Computed values

With LDA, we obtain for a sheet of NiBNBi (space group P4/nmm) (1 layer) a cleavage energy E_cl of 0.5 J/m^2.

Calculations on a (100) slab of Ru2GeSi (space group P21, #4) (film thickness 9.5 Å) with PET-MAD-S 1.6+D3(BJ) (machine-learned potential) yield a surface energy per unit area of 2.4 J/m^2.

With PBE0@PBE, we obtain for a (110) slab of B2 rubidium bromide (film thickness 14.4 Å) an ionization potential of 6.5 eV.

Calculations on a P-on-S substitution in cadmium thioaluminate (CdAl2S4) (space group I41/amd, #141) (sublattice concentration 1/16) with vdW-DF (remark: doubtful: it includes the strain energy of another functional's geometry) yield an energy of substitution of 2.7 eV.

With PBE, we obtain for a sheet of VSnSe4 (space group P2/m) (1 layer) (remark: doubtful: it includes the strain energy of another functional's geometry) a ΔH_f of -0.5 eV atom⁻¹.

With PBEsol, we obtain for a (100) slab of Al4CuRu (space group I422, #97) (film thickness 5.9 Å) a near-Fermi-level density of states (DOS, window half-width ≈ 0.2 eV) of 0.714 states/eV per atom.

Calculations on the (10-10) surface of PtSb2 (space group P-3m1) (10.4 Å film) with PBE+D3(BJ)-ATM+SOC yield a calculated band gap of 0.0 eV. Experimentally, bulk PtSb2 (pyrite, Pa-3) has a band gap of 0.1 eV (indirect, optical absorption).

With LDA (VWN), we obtain for orthorhombic dimolybdenum carbide a near-Fermi-level density of states (DOS, window half-width ≈ 0.4 eV) of 0.563 states/eV per atom.

With PBEsol, we obtain for the (11-20) surface of MnSb (space group P63/mmc) (6.0 Å film) a magnetization M of 1.7 μB/atom.

With CHGNet 0.3.0 (machine-learned potential), we obtain for CdMgTe2 (space group R3m, #160) a cell volume per atom of 35 A^3/atom.

Calculations on the (11-20) surface of Al2PSb (space group R3m) (4.1 Å film) with HSE06 yield an ionization potential of 6.0 eV.

Calculations on ZnMg3Se3S (space group P4/mmm, #123) with SevenNet-l3i5 (machine-learned potential) yield a polycrystalline shear modulus in the Voigt-Reuss-Hill approximation of 34.95 GPa and a VRH Young's modulus of 89.69 GPa.

Calculations on a (110) slab of tetragonal rutile tin dioxide (film thickness 13.5 Å) with LDA yield a CBM depth below vacuum of 7.0 eV. Experimentally, SnO2 (P42/mnm) has an electron affinity of 4.3 eV.

Calculations on a (11-20) slab of WSi3C4 (space group P3m1, #156) (film thickness 7.8 Å) with PBE yield a workfunction of 4.8 eV.

Calculations on a freestanding sheet of Sn3SiGeC3 (space group P3m1, #156) (2L) with rev-vdW-DF2 (remark: doubtful) yield a workfunction of 4.2 eV.

With PBEsol, we obtain for Sn3Ge (space group Cc, #9) a cell volume per atom of 28 A^3/atom.